DFT (PBE) run on (100) TiW surface (Cmmm, No. 65), 7.8 Å thick layer finished: work function = 3.5 eV